Computed values

Compound	Space group	Case	Theory	Remark	Intrinsic resistivity at 300 K [μΩ·cm]
CaZrSb	P4/nmm	-	DFT (PBEsol)	-	23
Ni2AuIn3	Cmmm	-	DFT (r2SCAN)	-	12
CaLa3Al8	P3m1, No. 156	-	DFT (PBEsol)	-	66
TaRhRu2	I-4m2	on the lattice of TaRhCu2	DFT (PBEsol)	-	13
Sc6Ga2N	Fm-3m	-0.5% biaxial strain in the (001) plane	DFT (r2SCAN)	-	74
La2TeS	P6_3/mmc, No. 194	-	DFT (PBEsol)	doubtful	35
Ti4Cu	I4/mmm	-	DFT (PBEsol)	-	83
MoPd3	P6_3/mmc, No. 194	-	DFT (r2SCAN)	-	19
V3Mo2	R-3m, No. 166	-	DFT (PBEsol)	-	12
CaYSn2	Amm2, No. 38	-	DFT (r2SCAN)	-	49
MgZrRuCu	P4mm, No. 99	-	DFT (r2SCAN)	-	26
Zr2Sn	P6_3/mmc, No. 194	-	DFT (r2SCAN)	doubtful	48
NiAlGe	P4/nmm	-	DFT (r2SCAN)	-	16
BaSrAgZn	R3m, No. 160	-	DFT (PBEsol)	-	32
HfTiMoPd	P4mm, No. 99	-	DFT (r2SCAN)	-	19
ZrTa2Ge2Si4	C222, No. 21	-	DFT (r2SCAN)	-	17
NbAuAl	P-6m2	-	DFT (PBEsol)	-	51
VNiSi	C2/m, No. 12	on the lattice of TaNiSi	DFT (r2SCAN)	-	70
NiGaAl	F-43m	-	DFT (r2SCAN)	-	6
MgScSe2	R-3m	-	DFT (r2SCAN)	-	48
Zr3RuPd2Al3	P-62m	-	DFT (PBEsol)	-	66
Ta2WMo	P4mm, No. 99	-	DFT (PBEsol)	-	5
Sr2GaO4	I4/mmm, No. 139	-	DFT (r2SCAN)	doubtful	207
Ti4AuSiC2	P-6m2	-	DFT (PBEsol)	-	41
Co2HfSi2	I4/mmm, No. 139	-	DFT (PBEsol)	-	13
YRu2GeSi	I4mm, No. 107	-	DFT (PBEsol)	-	18
Sc3AlC	P6_3/mmc, No. 194	on the lattice of Sc3AlO	DFT (PBEsol)	doubtful	49
SrCdIn	C2/m, No. 12	-	DFT (PBEsol)	-	32
Mo2AlC MAX phase	-	-	DFT (PBEsol)	-	15
SrAgCuZn	R3m	-	DFT (PBEsol)	-	11
MgAuSb	F-43m, No. 216	-	DFT (r2SCAN)	-	28
BaLa3Al8	P3m1, No. 156	-	DFT (PBEsol)	-	73